DFT results

Compound	Symmetry	Case	Method	Remark	Result
beta-Zn3As2O6	-	-	GGA-PBEsol	-	m_e* 0.94 m_e
Cd3SSe2	P63mc	-	HSE	-	theoretical electronic band gap 1.62 eV
WCl3Br	C2/m	Te substituting for Br, 1 in 6	DFT-LDA	doubtful: it includes the strain energy of another functional's geometry	substitution energy E_sub 1.94 eV
Ti2TaZn6	P6/mmm, no. 191	-	r²SCAN	-	electronic density of states near the Fermi level (within about 0.4 eV) 0.621 states/eV per atom
SnSi4C	Cm, no. 8	neutral Sn vacancy (next to 4 Si), vs. pure elements, 36 atoms/cell	GGA-PBEsol	-	E_form 0.70 eV
palmierite-type Ba3Nb2O8	R-3m	H substituting for O (2-fold site), 1 in 16	DFT-LDA	-	M_tot per cell 1 μ_B; maximum spin magnetic moment on a single atom 0.386 μ_B
Z-phase TaCrN	-	-	HSE	-	electronic density of states near the Fermi level (within about 0.2 eV) 0.252 states/eV per atom
LaAlSi2	P-3m1	(11-20) surface, 10.4 Å film	r²SCAN	-	electronic density of states near the Fermi level (within about 0.2 eV) 0.320 states/eV per atom
NaCdAs	Pnma, no. 62	(001) slab, film 8.0 angstroms in thickness	r²SCAN	-	electron affinity (EA) 2.77 eV
CoNi3Mn4	Im-3m	-	r²SCAN	-	density 7.690 g/cm^3; mean NN distance 2.517 Å; lattice parameter a 5.813 Å; mean interatomic distance between nickel and its 8 nearest neighbouring atoms 2.517 Å; mean interatomic distance between cobalt and its 8 nearest neighbouring atoms 2.517 Å
Mn3Co	-	(0001) thin film, ca. 8 Å thick, outermost cobalt exchanged for nickel	HSE	-	electronic density of states near the Fermi level (within about 0.2 eV) 0.489 states/eV per atom
ZrTiPt2Si2	R3m	neutral Pt vacancy (next to 4 Si, 3 Ti and 1 Zr), 24-atom cell	r²SCAN	-	average outward relaxation of the first-neighbor shell around the defect -0.115 Å; displacement d_max of the most displaced host atom 0.290 Å